DFT results

Compound, Space group, Theory, K0 [GPa]
Pb2HgS2I2, C2/m, DFT (PBEsol), 22